DFT results

AgGdGe [P-62m] was studied in HSE06, where its theoretical band gap equals 0.00 eV.
Within r2SCAN+rVV10, a neutral Ni-on-Se antisite in a sheet of Ni5SiSe2 (32-atom cell) (remark: doubtful: the moment doesn't fit the electron count, so bands are partly filled on this k-mesh) is found to have a net spin moment of the cell of 4.73 μB and a largest spin moment on one atom of 1.007 μB.
Within HSE06, CaCl3Rb(100) [P4/mbm] (film 11.0 angstroms in thickness) is found to have a mean distance to the nearest neighbour of 2.806 Å, a distance between the film's outermost nuclei of 10.26 Å and a shortest distance between two atoms of 2.593 Å.
MoV(110) [Pm-3m] (film 8.6 angstroms in thickness) was studied in HISS+SOC (remark: doubtful: it includes the strain energy of another functional's geometry), where its surface energy equals 3.14 J/m².
A (101)-oriented slab of OSc2 (thickness ~12 Å, Ga replacing the outermost Sc atoms) was studied in HSE06, where its work function equals 3.43 eV.
A neutral Si monovacancy (site 1 of 3) in Si3Ti13 [Pmm2] (32 atoms per supercell) was studied in SOGGA, where its density of states within about 0.4 eV of the Fermi level equals 1.106 states/eV per atom.
Within PBEsol, Zn on the In site in Ga3InP4 [Amm2] (sublattice concentration 1/4) is found to have a substitution energy of 0.29 eV.
Within PBEsol, Sn substituting for Sb (site 2 of 2) in RbKSb2S4 [C2] (1 in 8) is found to have a substitution energy of 0.27 eV.
AgCu6(100) [Immm] (film 5.3 angstroms in thickness) was studied in HSE06, where its theoretical band gap equals 0.00 eV.
Al12V [Im-3] was studied in PBEsol, where its density of states within about 0.4 eV of the Fermi level equals 0.526 states/eV per atom.
Within r2SCAN, AgAuPdSn(11-20) [P3m1] (film 4.6 angstroms in thickness) (remark: doubtful) is found to have a density of states within about 0.2 eV of the Fermi level of 0.368 states/eV per atom.
Within SG4, Pd2Au2Zn [Fmmm] is found to have a density of states within about 0.4 eV of the Fermi level of 0.291 states/eV per atom.
Within SevenNet-0 (machine-learned potential), a neutral Br vacancy in BaH2O7Br2 [C2/c] (24-atom cell, from the pure elements) is found to have a formation energy of 1.15 eV.
C4HfSi2W(11-20) [P3m1] (film 4.8 angstroms in thickness) was studied in r2SCAN, where its density of states within about 0.2 eV of the Fermi level equals 0.257 states/eV per atom.
Ca on the Ta site (12-fold site) in B2Ta3 [P4/mbm] (sublattice concentration 1/18) was studied in GAM (remark: doubtful: it includes the strain energy of another functional's geometry), where its substitution energy equals 5.74 eV.
Cd2HgTe3 [Cc] was studied in evGW0@r2SCAN, where its theoretical band gap equals 0.90 eV.
Within r2SCAN, the (100) surface of In8Se [I4/mmm] (11.3 Å film) (remark: doubtful) is found to have a density of states within about 0.2 eV of the Fermi level of 0.420 states/eV per atom.
The (100) surface of Al3AsSb2 [I-4m2] (6.4 Å film) was studied in HISS, where its electron affinity equals 4.84 eV.
Within HSE06, AuPd3(100) [I4/mmm] (film 5.9 angstroms in thickness) is found to have a density of states within about 0.2 eV of the Fermi level of 0.799 states/eV per atom.
CmO2(110) [Fm-3m] (film 9.5 angstroms in thickness) was studied in PBEsol+SOC (remark: doubtful), where its work function equals 4.38 eV.
BiPd12SbY2 [I4/mmm] was studied in BEEF-vdW, where its volume equals 17.8 Å³ per atom.
Within WC, Ag8MgSn2(110) [C2/m] (film 7.9 angstroms in thickness) (remark: doubtful: it includes the strain energy of another functional's geometry) is found to have a surface energy of 1.17 J/m².
Within HSE06, Ag4LiZn4 [I4/mmm] is found to have a density of states within about 0.4 eV of the Fermi level of 0.232 states/eV per atom.
A nanosheet of I3Sc [R-3] (3-layer-thick film) was studied in LDA, where its electron affinity equals 4.39 eV.
Within WC, Cu substituting for Ni (site 3 of 4) in MnFe2Ni3 [P4/mmm] (8.33% Cu) is found to have a density of states within about 0.4 eV of the Fermi level of 0.979 states/eV per atom, a spin polarisation near the Fermi level of 0.41 %, a net spin moment of the cell of 32.15 μB and a largest spin moment on one atom of 2.620 μB.
Nb on the Ta site (10-fold site) in Ni3Ta2 [P4/nmm] (sublattice concentration 1/16) was studied in r2SCAN, where its substitution energy equals 0.27 eV.
Within r2SCAN, C2GeInSc4 [P-6m2] is found to have a volume of 17.6 Å³ per atom.
Within PBEsol, Al2Pt8Rh [C2/m] is found to have an elastic Debye temperature of 294.1 K.
Ca4Cu2O5S [C2/m] was studied in r2SCAN, where its volume equals 15.0 Å³ per atom.
In3Rh2Sc3(10-10) [P-62m] (film 19.2 angstroms in thickness) was studied in rMS-RPBEl (remark: doubtful), where its density of states within about 0.2 eV of the Fermi level equals 0.587 states/eV per atom.
Within AM05, Li on the Mg site in Al7Ba3Mg2 [C2/m] (sublattice concentration 1/6) (remark: doubtful: it includes the strain energy of another functional's geometry) is found to have a substitution energy of -0.04 eV.
P on the S site (site 1 of 6) in S6TaW2 [Cm] (sublattice concentration 1/30) was studied in HSE12 (remark: doubtful: the average over energy may be far from the value at the Fermi level itself, and can even change the other way), where its density of states within about 0.4 eV of the Fermi level equals 0.190 states/eV per atom.